Computed values

With r²SCAN+rVV10, we obtain for a neutral N atom on Si's site in clean phosphorus-terminated silicon (001) surface, 2×1 (2.36 nm² supercell) (remark: this method missed its lab check; includes a rearrangement of the surface) a ΔE_seg (L9 → L3, sub-dimer-row site), <0 favourable of -0.95 eV, an E_seg(9→4), inter-row site, negative = favourable of 0.32 eV, a fourth-layer segregation energy under a dimer row, referenced to the ninth layer, negative if favourable of -0.44 eV and a layer-9-to-layer-6 segregation energy, negative values favour segregation of 0.04 eV.